DFT results

## bare Ir(111) substrate, ordered monolayer of the thiol C6HF5S (R-SH → RS* + ½ H2, R = pentafluorophenyl), 2.62 molecules/nm², 1 per cell
rev-vdW-DF2 results
remark: not checked against measurements; a thicker slab probably binds a little more strongly; a ring has leant over, and binds through its carbons
reaction energy per molecule relative to the uncoated surface and gas-phase molecules (negative = favorable): -2.15 eV
monolayer formation energy per unit area from the uncoated surface and the gas (negative if favourable): -5.6 eV/nm²

## bare Co(0001) substrate, ordered monolayer of the phosphonic acid C12H24F3O3P (R-PO(OH)2 → RPO3H* + ½ H2, R = 12,12,12-trifluorododecyl), 4.76 molecules/nm², 1 per cell
optB88-vdW on rev-vdW-DF2 geometries results
remark: not checked against measurements
reaction energy per molecule relative to the uncoated surface and gas-phase molecules (negative = favorable): -3.15 eV

## bare ZnO(10-10) in the wurtzite structure, ordered monolayer of the thiol C12H10S (R-SH → RS* + H*, R = biphenyl-4-yl, H* on a surface anion), 2.39 molecules/nm², 2 per cell
BEEF-vdW on rev-vdW-DF2 geometries results
remark: not checked against measurements
reaction energy per molecule relative to the uncoated surface and gas-phase molecules (negative = favorable): -2.11 eV

## bare (101) surface of anatase TiO2, ordered monolayer of the carboxylic acid C7HF5O2 (R-COOH → RCOO* + H*, R = pentafluorophenyl, H* on a surface anion), 2.58 molecules/nm², 1 per cell
r2SCAN+rVV10 on rev-vdW-DF2 geometries results
remark: not checked against measurements
reaction energy per molecule relative to the uncoated surface and gas-phase molecules (negative = favorable): -2.00 eV

## bare (110) surface of NiAl, ordered monolayer of the alkyne C8H6 (R-C≡CH → RCC* + ½ H2, R = phenyl), 4.33 molecules/nm², 2 per cell
optB88-vdW on rev-vdW-DF2 geometries results
remark: not checked against measurements
reaction energy per molecule relative to the uncoated surface and gas-phase molecules (negative = favorable): -1.48 eV

## bare (100) surface of TiC, ordered monolayer of the thiol C12H26S (R-SH → RS* + ½ H2, R = dodecyl), 5.36 molecules/nm², 1 per cell
r2SCAN+rVV10 on rev-vdW-DF2 geometries results
remark: not checked against measurements
reaction energy per molecule relative to the uncoated surface and gas-phase molecules (negative = favorable): -1.60 eV
work function of the surface without the monolayer: 4.54 eV

## bare rutile SnO2(110), ordered monolayer of the phosphonic acid C8H19O3P (R-PO(OH)2 → RPO3H* + H*, R = octyl, H* on a surface anion), 3.11 molecules per nm², 2 per cell
r2SCAN+rVV10 on rev-vdW-DF2 geometries results
remark: not checked against measurements; sensitive to the slab's thickness; a proton has passed between the heads, so the equation gives their average form
reaction energy per molecule relative to the uncoated surface and gas-phase molecules (negative = favorable): -4.28 eV

## bare (10-10) surface of GaN, ordered monolayer of the thiol C6H5F9S (R-SH → RS* + H*, R = 1H,1H,2H,2H-perfluorohexyl, H* on a surface anion), 2.03 molecules/nm², 1 per cell
optB88-vdW on rev-vdW-DF2 geometries results
remark: not checked against measurements
reaction energy per molecule relative to the uncoated surface and gas-phase molecules (negative = favorable): -3.50 eV

## bare Cu(100) substrate, ordered monolayer of the carboxylic acid C13H10O2 (R-COOH → RCOO* + ½ H2, R = biphenyl-4-yl), 4.51 molecules/nm², 2 per cell
BEEF-vdW on rev-vdW-DF2 geometries results
remark: not checked against measurements
reaction energy per molecule relative to the uncoated surface and gas-phase molecules (negative = favorable): -1.23 eV
work function of the surface without the monolayer: 4.73 eV

## bare β-Ga2O3(010), ordered monolayer of the sulfonic acid C6H6O3S (R-SO3H → RSO3* + H*, R = phenyl, H* on a surface anion), 2.91 molecules per nm², 2 per cell
r2SCAN+rVV10 on rev-vdW-DF2 geometries results
remark: not checked against measurements; the uncoated surface has a lower, rebuilt form
reaction energy per molecule relative to the uncoated surface and gas-phase molecules (negative = favorable): -3.49 eV

## bare Rh(111), ordered monolayer of the alcohol C12H26O (R-OH → RO* + ½ H2, R = dodecyl), 5.36 molecules per nm², 1 per cell
optB88-vdW on rev-vdW-DF2 geometries results
remark: not checked against measurements
reaction energy per molecule relative to the uncoated surface and gas-phase molecules (negative = favorable): -1.58 eV

## bare CoSi2(111), ending in a Si-Co-Si trilayer, ordered monolayer of the thiol C4H10S (R-SH → RS* + ½ H2, R = butyl), 4.1 molecules/nm², 2 per cell
rev-vdW-DF2 results
remark: not checked against measurements
reaction energy per molecule relative to the uncoated surface and gas-phase molecules (negative = favorable): -1.57 eV
monolayer formation energy per unit area from the uncoated surface and the gas (negative if favourable): -6.4 eV/nm²
work function of the surface without the monolayer: 5.32 eV

## bare m-ZrO2(001) surface, ordered monolayer of the carboxylic acid C19H38O2 (R-COOH → RCOO* + H*, R = octadecyl, H* on a surface anion), 3.73 molecules/nm², 1 per cell
rev-vdW-DF2 results
remark: not checked against measurements; the surface may rebuild to a lower form; includes a rearrangement of the surface
reaction energy per molecule relative to the uncoated surface and gas-phase molecules (negative = favorable): -3.69 eV
monolayer formation energy per unit area from the uncoated surface and the gas (negative if favourable): -13.8 eV/nm²

## bare (110) surface of RuO2, ordered monolayer of the thiol C18H38S (R-SH → RS* + H*, R = octadecyl, H* on a surface anion), 2.55 molecules/nm², 1 per cell
r2SCAN+rVV10 on rev-vdW-DF2 geometries results
remark: not checked against measurements; r2SCAN+rVV10's magnetism here may be an artefact; without spin, though the layer may be magnetic
reaction energy per molecule relative to the uncoated surface and gas-phase molecules (negative = favorable): -3.93 eV

## bare Au(111) substrate, ordered monolayer of the sulfonic acid C8H18O3S (R-SO3H → RSO3* + ½ H2, R = octyl), 3.43 molecules/nm², 1 per cell
r2SCAN+rVV10 on rev-vdW-DF2 geometries results
remark: not checked against measurements; without the herringbone reconstruction
reaction energy per molecule relative to the uncoated surface and gas-phase molecules (negative = favorable): -0.77 eV
work function of the surface without the monolayer: 5.26 eV

## H-passivated diamond(111) surface, with every outermost C atom capped by one H, ordered monolayer of the alkene C10H20 (C-H* + R-CH=CH2 → C-CH2CH2R*, R = octyl), 4.56 molecules/nm², 1 per cell
BEEF-vdW on rev-vdW-DF2 geometries results
remark: not checked against measurements
reaction energy per molecule relative to the uncoated surface and gas-phase molecules (negative = favorable): -0.41 eV

## bare (100) surface of TiN, ordered monolayer of the phosphonic acid C11H26NO3P (R-PO(OH)2 → RPO3H* + ½ H2, R = 11-aminoundecyl), 3.2 molecules/nm², 2 per cell
r2SCAN+rVV10 on rev-vdW-DF2 geometries results
remark: not checked against measurements
reaction energy per molecule relative to the uncoated surface and gas-phase molecules (negative = favorable): -4.27 eV
work function of the surface without the monolayer: 2.79 eV

## bare (1-102) surface of α-Al2O3, ordered monolayer of the amine C18H39N (R-NH2 → RNH2*, R = octadecyl), 2.74 molecules/nm², 2 per cell
rev-vdW-DF2 results
remark: not checked against measurements
reaction energy per molecule relative to the uncoated surface and gas-phase molecules (negative = favorable): -3.11 eV
monolayer formation energy per unit area from the uncoated surface and the gas (negative if favourable): -8.5 eV/nm²

## bare WC(0001), ending in W, ordered monolayer of the phosphonic acid C4H11O3P (R-PO(OH)2 → RPO3H* + ½ H2, R = butyl), 4.55 molecules per nm², 1 per cell
r2SCAN+rVV10 on rev-vdW-DF2 geometries results
remark: not checked against measurements
reaction energy per molecule relative to the uncoated surface and gas-phase molecules (negative = favorable): -3.25 eV
work function of the surface without the monolayer: 5.15 eV

## bare Pt(111), ordered monolayer of the sulfonic acid C12H26O3S (R-SO3H → RSO3* + ½ H2, R = dodecyl), 5 molecules per nm², 1 per cell
BEEF-vdW on rev-vdW-DF2 geometries results
remark: not checked against measurements; includes a rearrangement of the surface
reaction energy per molecule relative to the uncoated surface and gas-phase molecules (negative = favorable): -0.57 eV

## bare Al(111) substrate, ordered monolayer of the sulfonic acid C12H26O3S (R-SO3H → RSO3* + ½ H2, R = dodecyl), 3.63 molecules/nm², 1 per cell
BEEF-vdW on rev-vdW-DF2 geometries results
remark: not checked against measurements; a thicker slab binds a little more weakly
reaction energy per molecule relative to the uncoated surface and gas-phase molecules (negative = favorable): -2.85 eV

## bare (10-10) surface of AlN, ordered monolayer of the amine C4H11N (R-NH2 → RNH2*, R = butyl), 4.32 molecules/nm², 2 per cell
r2SCAN+rVV10 on rev-vdW-DF2 geometries results
remark: not checked against measurements; protons moved, so the layer isn't quite the equation's product
reaction energy per molecule relative to the uncoated surface and gas-phase molecules (negative = favorable): -2.85 eV

## bare m-WO3(001) surface, ordered monolayer of C6H6O (R-OH → RO* + H*, R = phenyl, H* on a surface anion), 1.84 molecules/nm², 1 per cell
optB88-vdW on rev-vdW-DF2 geometries results
remark: not checked against measurements; protons moved, so the layer isn't quite the equation's product
reaction energy per molecule relative to the uncoated surface and gas-phase molecules (negative = favorable): -1.36 eV

## bare Ni(111) substrate, ordered monolayer of the thiol C6HF5S (R-SH → RS* + ½ H2, R = pentafluorophenyl), 3.21 molecules/nm², 2 per cell
r2SCAN+rVV10 on rev-vdW-DF2 geometries results
remark: not checked against measurements
reaction energy per molecule relative to the uncoated surface and gas-phase molecules (negative = favorable): -2.24 eV
work function of the surface without the monolayer: 5.01 eV